compound  symmetry  case  functional  result
In2GaAlSb4  Pm  neutral Sb vacancy (site 5 of 8), 32-atom cell  HSE06 hybrid DFT  computed gap between the highest occupied and lowest unoccupied levels 0.000 eV
Ga2Zr5C3  C2/m, monoclinic  -  r2SCAN meta-GGA  average DOS within approximately ±0.4 eV of the Fermi level 0.295 states/eV per atom
NiCo3P4  Pm, monoclinic  Va_Ni (q = 0), 32 atoms per supercell  HSE06 hybrid DFT  average DOS within approximately ±0.4 eV of the Fermi level 0.314 states/eV per atom
MoWTaTi  F-43m, cubic  Ti_W (q = 0), 32-atom supercell, elemental reference states  r2SCAN meta-GGA  formation energy 0.03 eV